formula & case & theory & remark & ¹⁷O NMR quadrupolar coupling parameter C_Q [MHz] & EFG asymmetry parameter η \\
\hline
amorphous In-Ga-Zn oxide (In:Ga:Zn = 10:1:1) & O atom (bonded to 4 In; 3.64 Å from the defect) at interstitial H (charge +1; as a hydroxyl; nearest metals In at 2.8 Å, Zn at 2.8 Å, In at 2.9 Å, Ga at 3.4 Å and In at 3.7 Å) & r²SCAN & such values missed their lab check; a learned potential made the glass; includes a lasting rearrangement of the glass & -1.59 & 0.77 \\